Simulation summary

HfF4(100), reaction Hf* + 4 F* + CO(g) → Hf vacancy + HfF4(CO)(g) at a top Hf atom (originally bonded to 6 F), 1.52 nm² cell / RPBE//r²SCAN+rVV10 (remark: not checked against measurements) / energy of the overall reaction per atom removed 0.69 eV
monoclinic (P21/c) Hf0.75Zr0.25O2 with uncompensated vacancies on 4.69% of the O sites, stress-free, one quasi-random Hf24Zr8O61 cell / r2SCAN meta-GGA (remark: not checked against measurements) / shortest cell edge in the pseudocubic setting 5.117 Å / b_pc (a_pc ≤ b_pc ≤ c_pc) 5.195 Å / pseudocubic long-axis length 5.278 Å
titanium carbide (space group #225), H bound to the Ti vacancy / r2SCAN meta-GGA (remark: not checked against measurements; the lone vacancy reconstructs, with host C displaced off the lattice sites) / log10 of the vacancy-to-host-atom ratio at which half of the hydrogen is trapped at 100 °C -25.8 / log10 of the vacancy-to-host-atom ratio at which half of the hydrogen is trapped at 400 °C -14.3 / log10 of the vacancy-to-host-atom ratio at which half of the hydrogen is trapped at 800 °C -9.1
monoclinic zirconia, Zr(i), charge +3, spin 1/2, about C1 symmetry, nucleus: Zr with 7 O at 2.03 to 2.38 Å and 1 Zr at 2.57 Å, part of the defect and with the most spin / PBEsol on HSE06 geometries (remark: hardly checked against measurements for such a metal; the orbital term is left out, and may be large; the isotropic part lacks core polarization) / ⁹¹Zr anisotropic hyperfine coupling constant b (A∥ = a + 2b) -17.5 MHz
clean Ru(0001) surface, reaction HfCp(NMe2)3 → C11H22HfN3* + H* (by C-H scission; HfCp(NMe2)3 = (cyclopentadienyl)tris(dimethylamido)hafnium) at a full inhibitor layer of 1,2,4-triazole (bound by triazole → C2H3N3*; 3.8 per nm²), less one molecule per cell,, 1.57 nm² cell, gas at 10 Pa / transition-state theory on r²SCAN+rVV10 (remark: not checked against measurements; with estimated vibrations) / log10 of the pre-exponential factor for the reaction from the adsorbed state in s⁻¹ at 250 °C 8.4 / common logarithm of the forward reaction rate coefficient (per second, from the adsorbed state) at 250 °C 2.1
interstitial H in amorphous InGaZnO4, 168-atom sample no. 2, Fermi level at the conduction band minimum, against ½H2 / r2SCAN meta-GGA (remark: a learned potential made the glass; not checked against measurements) / defect formation energy at the lowest-energy site, q = +1 -1.16 eV / minimum E_form over sites (q = -1, non-hydride structures omitted at q = -1) 0.76 eV
gas-phase reaction AlMeCl2(thf) → AlMeCl2 + THF, thf: tetrahydrofuran / a collision-limit estimate on PBE0-D3(BJ) (remark: not checked against measurements) / upper-bound log10 k(p→∞) at 200 °C, with k in s⁻¹ 4.7 / upper-bound log10 k(p→∞) at 300 °C, with k in s⁻¹ 7.1 / upper-bound log10 k(p→∞) at 400 °C, with k in s⁻¹ 8.8
amorphous Al2O3 with 7.2 OH per nm², reaction O-H* + AsH3 → O-AsH2* + H2, 1.11 nm² cell, gas at 10 Pa / transition-state theory on rev-vdW-DF2//r²SCAN+rVV10 (remark: this method missed its lab check on sticking probabilities; a lower path may exist; one patch of a glass that a learned potential made; the slab has a lower form) / Arrhenius activation energy for reaction from the adsorbed state (250 °C) 1.66 eV / common logarithm of the forward reaction rate coefficient (per second, from the adsorbed state) at 250 °C -4.9 / log10 of the reaction probability per surface collision at 250 °C -17.7
amorphous Ga-Zn oxide (Ga:Zn = 1:1), Ga atom (bonded to 4 O; 3.76 Å from the defect) at interstitial H (charge -1; as H on metal; nearest metals Zn at 1.7 Å, Zn at 1.9 Å, Ga at 2.4 Å, Ga at 3.2 Å and Zn at 3.3 Å) / HSE06 on r²SCAN geometries (remark: such values missed their lab check; a learned potential made the glass; usually not the lowest form at this charge; the sign means little, as η is near 1) / ⁷¹Ga quadrupolar coupling constant C_Q 13.9 MHz
α-cristobalite SiO2(101) surface with 4.9 single silanol groups per nm², F atom (bonded to Ta; F-Ta 1.84 Å) of intact adsorbed TaF5, coverage 0.61 per nm² / r²SCAN ΔSCF on r²SCAN+rVV10 geometries (remark: its lab check passed, but had no case like this) / F 1s BE (vs. E_vac of the adsorbate-free surface, one-point calibration to experiment) 692.31 eV
HfO2 with an amorphous structure, reaction Hf-O + H2O → Hf-OH + H-O of one molecule with one Hf-O bond, at one 2.48 Å bond picked as typical, with the attacked Hf bonded to 7 O, and the leaving O to 3 Hf at angles of 96° and 138° to the bond / r²SCAN+rVV10 (remark: a learned potential made the glass; the search may have missed a lower form) / calculated product-state energy gap of the cell at the Gamma point 4.38 eV
the reaction SiClI* → SiCl* + I* on Si-terminated tetragonal MoSi2(112) / harmonic transition-state theory on rev-vdW-DF2 (remark: this method missed its lab check on barriers) / log10 of the forward rate constant in s⁻¹ at 200 °C 11.7 / log10 of the forward rate constant in s⁻¹ at 300 °C 11.8 / log10 of the forward rate constant in s⁻¹ at 400 °C 11.9
sodium and aluminum co-doped ZnO, rocksalt phase, at 16.7% and 16.7% of the cation sites, respectively, stress-free, one quasi-random Zn32Na8Al8O48 cell / r2SCAN meta-GGA (remark: not checked against measurements) / a 4.260 Å
clean Cu(111) surface, surface Cu atom (bonded to 9 Cu, and to N of the adsorbate; 0.1 Å above the adsorbate-free surface's top heavy atom; one of 3 alike) beside intact adsorbed NH, coverage 1.14 per nm² / r²SCAN+rVV10 / lower end of the Cu–Cu bond-length range 2.47 Å / largest bonded Cu–Cu distance 2.68 Å / copper–nitrogen bond distance to the adsorbate 1.88 Å
a-Ga-Zn-O (cation ratio Ga:Zn = 5:1), Ga atom (bonded to 4 O; 3.60 Å from the defect) at an O vacancy (charge +2; the missing O was bonded to 2 Ga and 1 Zn; nearest metals Ga at 2.0 Å, Zn at 2.4 Å, Ga at 2.9 Å, Ga at 3.0 Å and Ga at 3.1 Å) / r2SCAN meta-GGA (remark: not checked against measurements; a learned potential made the glass; includes a lasting rearrangement of the glass; without the cell's charged background, about 0.2 eV higher per unit of positive charge; with the core hole its sign may differ) / initial-state chemical shift of the Ga 1s binding energy from its mean in the defect-free film 0.37 eV / initial-state contribution to the Ga 1s binding energy shift, referenced to the same atom with no defect present 0.38 eV
an isolated pair of neutral Pd and Re atoms, lowest electronic state found, head-on collision, by centre-of-mass energy / scalar-relativistic LDA (remark: not checked against measurements; lacks spin-orbit coupling, which matters here) / distance of closest approach at 1 eV 1.813 Å / distance of closest approach at 3 eV 1.744 Å / distance of closest approach at 10 eV 1.599 Å / distance of closest approach at 30 eV 1.407 Å / distance of closest approach at 100 eV 1.175 Å